DFT results

r2SCAN gives a vacancy on the hafnium sublattice (V_Hf) in m-HfO₂ (N↑ − N↓ equivalent to 0 μB at q = 0 and 1 μB at q = -1) a ΔQ (0/-1) of 5.37 amu^½ Å and a maximum ionic displacement between the 0 and -1 charge states of 0.75 angstrom.
HSE06 predicts that a vacancy–silicon defect pair (V_N–Si_Ga) in hexagonal GaN (N↑ − N↓ equivalent to 1 μB at q = +1 and 0 μB at q = 0) (remark: the pair isn't bound at some charges) has a ΔQ (+1/0) of 4.57 amu^½ Å and a maximum ionic displacement between the +1 and 0 charge states of 0.30 angstrom.
HISS gives the gallium–vacancy pair (V_Si–Ga_Si) in diamond cubic Si (No. 227) (N↑ − N↓ equivalent to 1 μB at q = 0 and 2 μB at q = -1) (remark: the spin is unsure) a ΔQ (0/-1) of 3.18 amu^½ Å and a maximum ionic displacement between the 0 and -1 charge states of 0.23 angstrom.
r2SCAN gives a rhenium-on-silicon substitution (Re_Si) in β-Si₃N₄ (overall spin moment 0 μB when the defect charge is -1, 1 μB when it is -2, metastable arrangement when it is -1) (remark: one charge is never the lowest (negative U)) a ΔQ (-1/-2) of 2.42 amu^½ Å and a maximum ionic displacement between the -1 and -2 charge states of 0.16 angstrom.
HSE06 gives a silver-on-silicon substitution (Ag_Si) in 4H-SiC (at the h site of Si, total magnetic moment 3 μ_B for q = 0 and 2 μ_B for q = -1) (remark: the spin is unsure) a ΔQ (0/-1) of 0.78 amu^½ Å and a maximum ionic displacement between the 0 and -1 charge states of 0.04 angstrom.
HISS predicts that Al on Zn's site next to a vacancy of O in InGaZnO4 (P2/m) (with its cations ordered, on the O site with 3 In + 1 Zn neighbours at a mean 2.12 Å, net spin 1 μB at charge +2 and 0 μB at charge +1, in a metastable form at charge +1) (remark: one charge is never the lowest (negative U); the pair isn't bound at some charges) has a ΔQ (+2/+1) of 3.69 amu^½ Å and a maximum ionic displacement between the +2 and +1 charge states of 0.19 angstrom.
DD-r2SCAN predicts that a boron-on-silicon substitution (B_Si) in alpha-quartz SiO₂ (overall spin moment 2 μB when the defect charge is +1, 1 μB when it is 0, metastable arrangement when it is +1) (remark: the same atoms are lower as another defect) has a ΔQ (+1/0) of 4.15 amu^½ Å and a maximum ionic displacement between the +1 and 0 charge states of 0.57 angstrom.
HSE06 predicts that a sulfur-on-oxygen substitution (S_O) in α-Al₂O₃ (N↑ − N↓ equivalent to 0 μB at q = +4 and 1 μB at q = +3) (remark: it has rearranged away from the named sites; one charge is never the lowest (negative U); an unsure charge correction) has a ΔQ (+4/+3) of 2.93 amu^½ Å and a maximum ionic displacement between the +4 and +3 charge states of 0.36 angstrom.